Computed values

CuNa₂O₂ (space group No. 71), (0 1 0) face, 4.5 Å film; r²SCAN; magnetic moment: 0.20 Bohr magnetons per atom
FeB-type MnB (space group Pnma); GGA-PBEsol; magnetic moment: 0.87 Bohr magnetons per atom [measured: saturation moment per atom 0.96 μB (extrapolated to 0 K)]
Bi₂MnTe₄ (space group No. 166); LDA (VWN); magnetic moment: 0.71 Bohr magnetons per atom
CuI₆Ni₂ (space group No. 12), two-dimensional (2D) nanosheet, 2 layers; GGA-PBE (remark: not the ground state); magnetic moment: 0.38 Bohr magnetons per atom
FeSn₂ (space group No. 140), (1 0 1) face, 4.1 Å film; GGA-PBEsol (remark: not the ground state); magnetic moment: 0.72 Bohr magnetons per atom
Ni₂Pt (space group No. 71), (0 0 1) face, 11.6 Å film; GGA-PBEsol; magnetic moment: 0.58 Bohr magnetons per atom
RuAg2 (space group Fm-3m), (111) surface, 10.8 Å film; GGA-PBE; magnetic moment: 0.67 Bohr magnetons per atom
Fe₂O₅Sr₃ (space group No. 71); GGA-PBEsol; magnetic moment: 0.50 Bohr magnetons per atom
Cl₃Cr, two-dimensional (2D) nanosheet; GGA-PBE; magnetic moment: 0.75 Bohr magnetons per atom
KNdO2 (space group R-3m), (11-20) surface, 7.2 Å film; GGA-PBE; magnetic moment: 0.75 Bohr magnetons per atom
Mn₂NiZn (space group No. 123); GGA-PBE; magnetic moment: 1.89 Bohr magnetons per atom
CoTi (space group No. 221); r²SCAN (remark: doubtful); magnetic moment: 0.45 Bohr magnetons per atom
monoclinic Cr₃Se₄, (1 1 0) face, 7.0 Å film; RPBE; magnetic moment: 1.43 Bohr magnetons per atom
CuO, (101)-oriented slab, about 8 Å thick, with Se for the outermost O; PBE+U; magnetic moment: 0.12 Bohr magnetons per atom
CoO₂Pt (space group No. 166), (11-20) face, 5.6 Å film; LDA; magnetic moment: 0.23 Bohr magnetons per atom
Co, (0001) film, about 14 Å thick, with Ni for the outermost Co; r²SCAN; magnetic moment: 1.54 Bohr magnetons per atom
FeMnNi₂ (space group No. 119), (1 0 0) face, 7.1 Å film; r²SCAN; magnetic moment: 2.09 Bohr magnetons per atom
AlFe, (110)-oriented slab, about 8 Å thick, with Ti for the outermost Al; r²SCAN (remark: doubtful); magnetic moment: 0.57 Bohr magnetons per atom
InSe₄V (space group No. 10); LDA; magnetic moment: 0.05 Bohr magnetons per atom
HfS₄V (space group No. 10), two-dimensional (2D) nanosheet, 2 layers; PBE+D3(BJ); magnetic moment: 0.17 Bohr magnetons per atom
WVO4 (space group Cmmm), (100) surface, 13.3 Å film; RPBE; magnetic moment: 0.30 Bohr magnetons per atom
CoFe, (110)-oriented slab, about 12 Å thick; GGA-PBE; magnetic moment: 2.20 Bohr magnetons per atom
Ba₂NbO₆Ru (space group No. 225); GGA-PBEsol; magnetic moment: 0.10 Bohr magnetons per atom
Ni2Cu3, (001) film, about 13 Å thick ({110} on the underlying cubic axes); PW91; magnetic moment: 0.11 Bohr magnetons per atom